{"formula": "trigonal As2Cd2Sr", "sg": "P-3m1, trigonal", "xc": "DFT (r2SCAN)", "volume [Å³/atom]": 25.9}
{"formula": "HfFeCo2", "sg": "P4/mmm", "xc": "DFT (r2SCAN)", "volume [Å³/atom]": 13.7}
{"formula": "K23Tl(CN2)12", "sg": "Cm", "xc": "DFT (r2SCAN)", "volume [Å³/atom]": 18.0}
{"formula": "SrNb2Se4", "sg": "P212121", "xc": "r2SCAN+rVV10", "volume [Å³/atom]": 23.8}
{"formula": "Ca3Pt2", "sg": "P4/mbm", "xc": "DFT (PBEsol)", "volume [Å³/atom]": 23.7}
{"formula": "monoclinic Mo3NbO11", "sg": "P21/m, monoclinic", "xc": "r2SCAN+rVV10", "volume [Å³/atom]": 15.1}
{"formula": "Ac4TeS5", "sg": "Cc", "xc": "r2SCAN+rVV10", "volume [Å³/atom]": 29.4}
{"formula": "monoclinic CuO3Ta", "sg": "C2/m, monoclinic", "xc": "DFT (r2SCAN)", "volume [Å³/atom]": 14.5}
{"formula": "tetragonal HfTeZn", "sg": "P4/nmm, tetragonal", "xc": "r2SCAN+rVV10", "volume [Å³/atom]": 21.1}
{"formula": "tetragonal La2O2Sn", "sg": "I4/mmm, tetragonal", "xc": "DFT (r2SCAN)", "volume [Å³/atom]": 23.9}
{"formula": "Ag2BiO4", "sg": "C2/c", "xc": "DFT (r2SCAN)", "volume [Å³/atom]": 13.3}
{"formula": "monoclinic AuNb2O10RbTi2", "sg": "P21/m, monoclinic", "xc": "DFT (r2SCAN)", "volume [Å³/atom]": 15.6}